Computed values

At the PET-MAD-S 1.6 (machine-learned potential) level, In3W (space group Fm-3m) shows a formation energy of 0.87 eV/atom.